DFT results

With r2SCAN, we obtain for Ti4PN2S [P-6m2, hexagonal] a dNN(Ti–N) of 2.12 Å, a dNN(Ti–P) of 2.50 Å and a dNN(Ti–S) of 2.50 Å.
Calculations on Ti3Fe8Sn [R3m] with r2SCAN yield a shortest Fe–Fe distance of 2.41 Å, a dNN(Ti–Fe) of 2.81 Å and a dNN(Fe–Sn) of 2.85 Å.